Computed values

Crystal; Symmetry; Functional; Calculated band gap [eV]
CaGa₂Se₂Te₂; Cccm; HSE06; 1.8